clean Cu(100), surface Cu atom (bonded to 8 Cu, and to O of the adsorbate; 0.1 Å above the adsorbate-free surface's top heavy atom) beside intact adsorbed N2O, coverage 0.99 per nm²; r²SCAN on r²SCAN+rVV10 geometries (remark: at best metastable, as a reacted form is lower); ground-state QTAIM charge of Cu: 0.24 e; Bader charge of Cu with the core hole (hole charge included): 0.72 e
bare Cu2O(111), surface Cu atom (bonded to O, and to Cl of the adsorbate; 0.7 Å below the adsorbate-free surface's top heavy atom; Cu-O 1.88 Å, Cu-adsorbate Cl 2.23 Å) beside reacted Si(nPr)Cl3 (split into C3H7Cl2Si (on Cu and O) and Cl (on Cu)), coverage 0.81 per nm²; r²SCAN on r²SCAN+rVV10 geometries (remark: another termination may be more stable; the surface is metastable, as it has a lower form; includes a rearrangement of the slab; other products may be lower); ground-state QTAIM charge of Cu: 0.50 e; Bader charge of Cu with the core hole (hole charge included): 1.05 e